Calculated properties

At the r²SCAN level, Sc2YLaO6 (P-3m1, No. 164) ((0001)-plane biaxial strain: -1.5%) shows a computed direct band gap of 3.698 eV.
At the GLLB-SC level, Zr3HfO8 (P-4m2, No. 115) shows a CBM effective mass of 1.12 mₑ.
According to PBE, AlGaIn2As4 (Pmm2, No. 25) has an a of 4.211 Å, a b of 4.214 Å, a lattice constant c of 11.95 Å, a D_calc of 4.903 g/cm³, an average distance from each atom to its closest neighbor of 2.563 Å and a minimum distance from In to its nearest neighbors of 2.646 Å.
According to MACE-MPA-0 (machine-learned potential), ZnNi2La (P63/mmc, No. 194) ((0001)-plane biaxial strain: -1.2%) has a ΔE vs. the undeformed cell of 2.386 meV/atom and an average in-plane stress (σxx + σyy)/2 (tensile > 0) of -1.961 GPa.
At the RPBE level, Sn2CSe6 (C222, No. 21) (remark: doubtful: it includes the strain energy of another functional's geometry) shows a formation energy from the elements of 0.2 eV per atom.
At the PBEsol level, hexagonal TiBaO3 (P63/mmc, No. 194) ((0001)-plane biaxial strain: -1%) shows a computed bandgap energy of 1.8 eV. When unstrained TiBaO3 (tetragonal, P4mm) is measured, the band gap is 3.3 eV.
According to PBE, TiZnTl2S4 (C2/m, No. 12) has a hole effective mass (harmonic mean over directions) of 0.559 mₑ.
At the HSE06 level, a sheet of MoSeTe (+1% in-plane biaxial strain) (remark: doubtful) shows an E_vac − E_VBM of 6.0 eV.
According to revPBE+D3, Ga2AsP (Cm, No. 8) (uniaxial strain ε = -2% along [001]) has a hole effective mass (harmonic mean over directions) of 0.238 mₑ.
According to HSE06@PBE, rock-salt LiF (+1% (001) biaxial strain, out-of-plane dimension fixed) has a computed direct band gap of 10.84 eV. As measured, unstrained LiF (NaCl structure, Fm-3m) has a band gap of 13.6 eV.
At the PBEsol level, TaTiGe4 (F222, No. 22) shows a formation energy from the elements of -0.4 eV per atom.
According to PBE+D3(BJ), ZrSe3 (P21/m, No. 11) (uniaxial strain ε = -1% along [010]) has a mean density of states in a window of roughly ±0.2 eV centred on EF of 0.126 states/eV per atom, a ΔE vs. the undeformed cell of 1.034 meV/atom and an applied uniaxial stress (σ > 0 for tension) of -1.133 GPa.
According to PET-MAD-S 1.6 (machine-learned potential), Pd2BaPGe (P4mm, No. 99) has a B0 of 72 GPa.
According to PBE, GaSc2YN4 (P4/mmm, No. 123) has a D_calc of 5.223 g/cm³, an average distance from each atom to its closest neighbor of 2.140 Å, an a of 3.290 Å, a lattice constant c of 8.946 Å and an average of the 6 shortest interatomic distances from the Ga site of 2.242 Å.
At the r2SCAN+D3(BJ) level, LiZnP (F-43m) shows a B0 of 73 GPa.
According to PET-OMAD-S (machine-learned potential), NbLiS3 (R3c, No. 161) (pressurized to 16 GPa) has a V/N of 15 Å³/atom.